Calculated properties

Crystal & Symmetry & Method & Result \\
\hline
Y7Zn3 & Amm2 & r²SCAN & number of electrons in occupied 4d states per Y atom 2.3; DOS-weighted average of E − E$_F$ over occupied Y 4d states -1.13 eV; number of electrons in occupied 3d states per Zn atom 9.9; DOS-weighted average of E − E$_F$ over occupied Zn 3d states -7.02 eV \\
SrZnSnF$_6$ & P312, No. 149 & r²SCAN & number of electrons in occupied 2p states per F atom 5.7; fluorine 2p band centre (filled states only, valence band top at zero) -3.83 eV \\
La$_6$Ir$_3$In & P2$_1$/m, No. 11 & r²SCAN & number of electrons in occupied 5s states per In atom 1.3; DOS-weighted average of E − E$_F$ over occupied In 5s states -5.20 eV; number of electrons in occupied 5p states per In atom 2.2; DOS-weighted average of E − E$_F$ over occupied In 5p states -1.00 eV \\
BaCaAu2Ge2 & P-3m1 & r²SCAN & number of electrons in occupied 5p states per Ba atom 6.0; DOS-weighted average of E − E$_F$ over occupied Ba 5p states -13.69 eV; number of electrons in occupied 5d states per Au atom 9.7; DOS-weighted average of E − E$_F$ over occupied Au 5d states -4.76 eV; number of electrons in occupied 4s states per Ge atom 1.7; DOS-weighted average of E − E$_F$ over occupied Ge 4s states -8.36 eV \\
K$_3$ZnMn$_2$F$_9$ & P$\bar{3}$m1, No. 164 & r2SCAN+U & number of electrons in occupied 2p states per F atom 5.8; fluorine 2p band centre (filled states only, valence band top at zero) -4.22 eV \\
LaSCl (lanthanum sulfochloride) & P2$_1$/c, No. 14 & r2SCAN+rVV10 & number of electrons in occupied 5d states per La atom 1.7; number of electrons in occupied 4f states per La atom 0.2; lanthanum 4f band centre (filled states only, valence band top at zero) -1.27 eV; number of electrons in occupied 3p states per S atom 4.7; sulfur 3p band centre (filled states only, valence band top at zero) -1.21 eV; number of electrons in occupied 3p states per Cl atom 5.5 \\
Li$_4$Sr$_3$P$_4$ & Immm, No. 71 & r²SCAN & number of electrons in occupied 3p states per P atom 4.7; phosphorus 3p band centre (filled states only, valence band top at zero) -2.04 eV \\
Ca$_3$Ag$_4$Si$_2$ & C2/m, No. 12 & r²SCAN & number of electrons in occupied 4d states per Ag atom 9.8; DOS-weighted average of E − E$_F$ over occupied Ag 4d states -5.02 eV; number of electrons in occupied 3p states per Si atom 3.8; DOS-weighted average of E − E$_F$ over occupied Si 3p states -1.99 eV \\
Rb$_5$AuO$_2$Se & P4/mmm, No. 123 & r2SCAN+rVV10 & number of electrons in occupied 4p states per Se atom 5.4; selenium 4p band centre (filled states only, valence band top at zero) -1.17 eV \\
Y$_2$FePtC & P4/mmm, No. 123 & r²SCAN & number of electrons in occupied 4d states per Y atom 2.0; DOS-weighted average of E − E$_F$ over occupied Y 4d states -2.53 eV; number of electrons in occupied 3d states per Fe atom 6.7; DOS-weighted average of E − E$_F$ over occupied Fe 3d states -2.21 eV; number of electrons in occupied 5d states per Pt atom 9.1; DOS-weighted average of E − E$_F$ over occupied Pt 5d states -3.01 eV \\
VF$_4$ (vanadium(IV) fluoride) & C2/m, No. 12 & r2SCAN+U+rVV10 & number of electrons in occupied 3d states per V atom 2.7; vanadium 3d band centre (filled states only, valence band top at zero) -3.47 eV; number of electrons in occupied 2p states per F atom 5.5; fluorine 2p band centre (filled states only, valence band top at zero) -3.60 eV \\
D0a NbNi$_3$ & - & r²SCAN & number of electrons in occupied 4d states per Nb atom 4.4; DOS-weighted average of E − E$_F$ over occupied Nb 4d states -3.23 eV; number of electrons in occupied 3d states per Ni atom 8.8; DOS-weighted average of E − E$_F$ over occupied Ni 3d states -2.22 eV \\
Tl$_3$Cu$_2$PdF$_9$ & C2, No. 5 & r2SCAN+U & number of electrons in occupied 6s states per Tl atom 1.9; thallium 6s band centre (filled states only, valence band top at zero) -2.29 eV; number of electrons in occupied 6p states per Tl atom 0.5; thallium 6p band centre (filled states only, valence band top at zero) -3.71 eV; number of electrons in occupied 3d states per Cu atom 9.1; copper 3d band centre (filled states only, valence band top at zero) -3.56 eV \\
Li4Ra3As4 & Immm & r2SCAN+rVV10 & number of electrons in occupied 4s states per As atom 1.8; arsenic 4s band centre (filled states only, valence band top at zero) -9.49 eV; number of electrons in occupied 4p states per As atom 4.7; arsenic 4p band centre (filled states only, valence band top at zero) -1.54 eV \\
Tl$_3$IrF$_6$ & Immm, No. 71 & r²SCAN & number of electrons in occupied 2p states per F atom 5.6; fluorine 2p band centre (filled states only, valence band top at zero) -5.04 eV \\
Y$_4$Ni$_2$Ga$_5$ & P2/m, No. 10 & r²SCAN & number of electrons in occupied 4d states per Y atom 2.1; DOS-weighted average of E − E$_F$ over occupied Y 4d states -2.25 eV; number of electrons in occupied 3d states per Ni atom 8.9; DOS-weighted average of E − E$_F$ over occupied Ni 3d states -1.93 eV; number of electrons in occupied 4s states per Ga atom 1.1; DOS-weighted average of E − E$_F$ over occupied Ga 4s states -6.30 eV \\